[PET-OMat-S+D3(BJ) (machine-learned potential)] InGaSSe [P3m1], neutral Se vacancy (next to 3 Ga), 32-atom cell, from the pure elements: energy of formation = 3.0 eV